First-principles data

compound & system & method & remark & Zn(film)–Mo(electrode) contacts per unit interface area [per nm²] & minimum distance between Zn in the film and Mo in the electrode [angstrom] & mean contact distance d(Zn_film–Mo_electrode) [angstrom] \\
\hline
short-circuited MoSi2(110)/wurtzite ZnO(0001)/MoSi2(110) capacitor & 8 cation planes thick, tetragonal MoSi2 strained to fit the film, abrupt single-domain model, at the interface that the polarization points away from & r2SCAN+rVV10 & not checked against measurements; the electrode is strained by up to 5.6% & 3.2 & 3.11 & 3.17 \\